Computed values

1. Ca3Ga [Fm-3m]: PBEsol mean density of states in a window of roughly ±0.2 eV centred on EF 0.716 states/eV per atom, mean Fermi velocity ⟨vF⟩ 3.765 10⁵ m/s
2. Sr2HfPbO6 [P4/mmm]: PBE density ρ 7.305 g cm⁻³, nearest-neighbor distance averaged over all atoms 2.259 Å, lattice parameter along the a axis 4.215 Å, lattice constant c 8.404 Å, average nearest-neighbor distance at the 6-coordinate Hf site 2.088 Å
3. MnRh2Ti [Fm-3m]: PBEsol V/N 13.9 Å³ per atom
4. Hf8C5 [R-3m]: SCAN V/N 14.9 Å³ per atom
5. ordered Zn0.75Cd0.25O [Cmm2]: rev-vdW-DF2 density ρ 7.004 g cm⁻³, nearest-neighbor distance averaged over all atoms 2.186 Å, lattice parameter along the a axis 5.553 Å, b lattice parameter 6.050 Å, lattice constant c 5.258 Å, average nearest-neighbor distance at the 2-coordinate Cd site 2.285 Å
6. LiAgClBr [P3m1], +3% (10-10) biaxial strain, out-of-plane dimension fixed: r2SCAN calculated band gap 2.50 eV
7. ZnNiC2O6 [R-3]: PBEsol calculated band gap 1.55 eV
8. HfCe [R-3m]: PET-OMat-S (machine-learned potential) V/N 25.0 Å³ per atom
9. CSi7 [R3], (0001) plane strained biaxially by +0.8%: Tersoff (force field) V/N 15.7 Å³ per atom
10. ordered Ta0.5Nb0.5As [R-3m]: WC mean density of states in a window of roughly ±0.2 eV centred on EF 0.877 states/eV per atom, mean Fermi velocity ⟨vF⟩ 4.845 10⁵ m/s
11. MoPbO3Se [Amm2]: PBE (remark: doubtful: it includes the strain energy of another functional's geometry) formation energy from the elements -1.19 eV per atom
12. Sn2ZrSr3O9 [Cmmm], (010) plane strained biaxially by +2%: SCAN (remark: doubtful) orientationally averaged effective hole mass (harmonic average) 1.217 m₀